Simulation summary

| formula | space group | functional | result |
|---|---|---|---|
| Cu5As2 | Ibam | r2SCAN | interband ε2 (0.5 eV) 31; interband ε2 (0.75 eV) 23; interband ε2 (1 eV) 20; interband ε2 (1.25 eV) 19; interband ε2 (1.5 eV) 16; interband ε2 (2 eV) 16 |
| Zr2SiAsTe2 | P-4m2, no. 115 | r2SCAN+rVV10 | interband ε2 (0.5 eV) 9.2; interband ε2 (0.75 eV) 7.8; interband ε2 (1 eV) 6.0; interband ε2 (1.25 eV) 4.1; interband ε2 (1.5 eV) 5.2; interband ε2 (2 eV) 12 |
| AlTb | Pbcm, no. 57 | r2SCAN | interband ε2 (3 eV) 13; interband ε2 (5 eV) 8.0 |
| AlGa5Mg2 | Pbam, no. 55 | r2SCAN | interband ε2 (3 eV) 8.1; interband ε2 (5 eV) 1.8 |
| In2Au3Sb | Cmcm, no. 63 | r2SCAN | interband ε2 (0.5 eV) 100; interband ε2 (0.75 eV) 71; interband ε2 (1 eV) 65; interband ε2 (1.25 eV) 52; interband ε2 (1.5 eV) 35; interband ε2 (2 eV) 20 |
| Al3Zr2C4 | P63/mmc, no. 194 | r2SCAN | interband ε2 (0.5 eV) 0.00; interband ε2 (0.75 eV) 0.01; interband ε2 (1 eV) 0.06; interband ε2 (1.25 eV) 0.59; interband ε2 (1.5 eV) 3.0; interband ε2 (2 eV) 6.4 |
| YMgCu2 | Amm2 | r2SCAN | interband ε2 (0.5 eV) 75; interband ε2 (0.75 eV) 44; interband ε2 (1 eV) 29; interband ε2 (1.25 eV) 28; interband ε2 (1.5 eV) 27; interband ε2 (2 eV) 12 |
| Ni4Pt5Ag | P4/mmm | r2SCAN | interband ε2 (3 eV) 11; interband ε2 (5 eV) 5.1 |
| Au4CaAs | F-43m, no. 216 | r2SCAN | interband ε2 (3 eV) 17; interband ε2 (5 eV) 8.7 |
| Ga2AgIrBa | P4/mmm, no. 123 | r2SCAN | interband ε2 (3 eV) 18; interband ε2 (5 eV) 7.8 |
| CrTa3B8 | P6/mmm, no. 191 | r2SCAN | interband ε2 (0.5 eV) 104; interband ε2 (0.75 eV) 90; interband ε2 (1 eV) 63; interband ε2 (1.25 eV) 36; interband ε2 (1.5 eV) 29; interband ε2 (2 eV) 19 |
| ZnRu | P4/nmm, no. 129 | r2SCAN | interband ε2 (3 eV) 34; interband ε2 (5 eV) 8.2 |
| ScRuZn | Imma | r2SCAN | interband ε2 (3 eV) 15; interband ε2 (5 eV) 6.9 |
| Au2Pd3Mg | P-62m, no. 189 | r2SCAN | interband ε2 (0.5 eV) 46; interband ε2 (0.75 eV) 43; interband ε2 (1 eV) 31; interband ε2 (1.25 eV) 22; interband ε2 (1.5 eV) 19; interband ε2 (2 eV) 16 |
| AuScSnTe3 | Cmcm | r2SCAN+rVV10 | interband ε2 (0.5 eV) 0.59; interband ε2 (0.75 eV) 2.0; interband ε2 (1 eV) 4.9; interband ε2 (1.25 eV) 7.8; interband ε2 (1.5 eV) 11; interband ε2 (2 eV) 24 |
| Sn2YCa | Pmc21, no. 26 | r2SCAN | interband ε2 (3 eV) 15; interband ε2 (5 eV) 7.8 |